compound, symmetry, case, theory, remark, result
trigonal calcium osmium oxide Ca2OsO6, "P-3, #147", -, r2SCAN meta-GGA, -, electron effective mass 1.16 m_e
tetragonal ordered In2.5Ga0.5S4, "I-4, #82", -, PET-OMAD-S (machine-learned potential), -, lowest optical phonon at the zone centre (negative if imaginary) 33.61 cm⁻¹
SrCaF4, P4/mmm, -, HSE12, -, calculated smallest direct gap 9.652 eV
tetragonal intermetallic Co2AlRu3Cu2, "I4mm, #107", -, DFT (PBEsol), doubtful: the cell and its end members may not have kept one structure, energy of mixing from CoRu2Cu and CoAl2Cu in the P4/mmm structure -36.09 meV/atom
tetragonal barium zinc tin silicide BaZnSnSi2, "I-4m2, #119", -, rev-vdW-DF2, -, formation energy -0.1 eV/atom
rhombohedral yttrium nickel silicide YNiSi2, "R-3m, #166", -, OFR2, -, formation energy -0.8 eV/atom
KRb2BiF6, R3, -, r2SCAN+D3(BJ), doubtful: it includes the strain energy of another functional's geometry, formation energy -2.8 eV/atom
trigonal Al4NP2Sb, "P3m1, #156", -, HSE06 hybrid DFT, -, lowest optical phonon at the zone centre (negative if imaginary) 52.95 cm⁻¹
W2CuCS2, P3m1, on the lattice of Nb2CuCS2, r2SCAN meta-GGA, -, mean distance to the nearest neighbour 2.231 Å; mean distance from the W site to its first shell of neighbours 2.290 Å
tetragonal chromium tungsten antimonide CrW3Sb8, "P422, #89", -, DFT (PBEsol), not the ground state, density of states within about 0.4 eV of the Fermi level 0.659 states/eV per atom; spin polarisation near the Fermi level 3.34 %; shear modulus (Hill average) 53.61 GPa; Young's modulus (Hill average) 139.9 GPa; highest zone-centre vibration of the computed cell 189.7 cm⁻¹; largest spin moment on one atom 2.340 μB
ZrPdGe, F-43m, on the lattice of ZrPdSn, WC, -, calculated band gap 0.6 eV
tetragonal barium platinum phosphide BaPt3P, "P4mm, #99", -, DFT (PBEsol), without LO-TO splitting, highest zone-center phonon 355 cm-1